Crystal & Space group & Functional & Result \\
\hline
KMoO2F3 & Imma & DFT (r2SCAN) & valence-band separation E_v1 − E_v2 0.15 eV \\
C11H8O4 & P-1 & r2SCAN+rVV10 & bulk modulus B 13 GPa \\
HfWB2 & Amm2, No. 38 & DFT (r2SCAN) & Hf 5d partial density of states at the Fermi level per eV per Hf atom 0.18; W 5d partial density of states at the Fermi level per eV per W atom 0.31; B 2p partial density of states at the Fermi level per eV per B atom 0.038 \\
Sr3Rh2Cu & R-3c, No. 167 & DFT (r2SCAN) & number of 4d electrons per rhodium atom in filled states 8.9; rhodium 4d band centre (filled states only, Fermi level at zero) -1.59 eV; number of 3d electrons per copper atom in filled states 9.8; copper 3d band centre (filled states only, Fermi level at zero) -2.72 eV \\
Au5Al & C2/m, No. 12 & DFT (r2SCAN) & number of 5d electrons per gold atom in filled states 9.7; gold 5d band centre (filled states only, Fermi level at zero) -4.73 eV; number of 3p electrons per aluminum atom in filled states 2.5; aluminum 3p band centre (filled states only, Fermi level at zero) -4.86 eV \\
Cs2SrPbCl6 & Fm-3m, No. 225 & r2SCAN+rVV10 & electron effective mass m* 0.77 m_0 \\
CsRbGeF6 & P312, No. 149 & DFT (r2SCAN) & volume per atom 21.9 A^3/atom \\
SrAg2GeO4 & I222 & r2SCAN with spin–orbit coupling & spin-orbit-induced spin splitting in the valence band 0.00 meV; CB spin splitting 0.00 meV \\